First-principles data

1. ordered MgS₀.₂₅Se₀.₅Te₀.₂₅ [R3m]: PET-MAD-S 1.6 (machine-learned potential) elastic constant C44 15.44 GPa, Poisson's ratio (Hill average) 0.329, longitudinal speed of sound in a polycrystal 4.674 km/s, transverse speed of sound in a polycrystal 2.359 km/s, elastic Debye temperature 262.3 K
2. TiMoAs [P6̄2m]: MACE-MPA-0 (machine-learned potential) elastic constant C44 88.65 GPa, Poisson's ratio (Hill average) 0.324, longitudinal speed of sound in a polycrystal 6.219 km/s, transverse speed of sound in a polycrystal 3.176 km/s, elastic Debye temperature 425.5 K
3. In₂Al₄P₃Bi₃ [P3m1]: PET-OMAD-S (machine-learned potential) elastic constant C44 17.29 GPa, Poisson's ratio (Hill average) 0.343, longitudinal speed of sound in a polycrystal 3.801 km/s, transverse speed of sound in a polycrystal 1.857 km/s, elastic Debye temperature 206.3 K
4. Mn₃STe₂ [P3m1]: MACE-MPA-0 (machine-learned potential) elastic constant C44 11.22 GPa, Poisson's ratio (Hill average) 0.329, longitudinal speed of sound in a polycrystal 3.589 km/s, transverse speed of sound in a polycrystal 1.813 km/s, elastic Debye temperature 195.7 K
5. CaYSeS [P4mm]: SevenNet-0 (machine-learned potential) elastic constant C44 21.53 GPa, Poisson's ratio (Hill average) 0.296, longitudinal speed of sound in a polycrystal 5.040 km/s, transverse speed of sound in a polycrystal 2.712 km/s, elastic Debye temperature 314.5 K
6. MnPtAu₂ [P4/mmm]: PET-OMat-S (machine-learned potential) (remark: not the ground state) elastic constant C44 71.01 GPa, Poisson's ratio (Hill average) 0.359, longitudinal speed of sound in a polycrystal 3.616 km/s, transverse speed of sound in a polycrystal 1.695 km/s, elastic Debye temperature 223.3 K
7. ordered ZnS₀.₂₅Te₀.₇₅ [R3m]: Stillinger-Weber (force field) elastic constant C44 24.12 GPa, Poisson's ratio (Hill average) 0.329, longitudinal speed of sound in a polycrystal 4.589 km/s, transverse speed of sound in a polycrystal 2.317 km/s, elastic Debye temperature 260.7 K
8. TaVSi₂ [R3̄m]: PET-MAD-S 1.6 (machine-learned potential) elastic constant C44 121.5 GPa, Poisson's ratio (Hill average) 0.297, longitudinal speed of sound in a polycrystal 5.656 km/s, transverse speed of sound in a polycrystal 3.036 km/s, elastic Debye temperature 404.5 K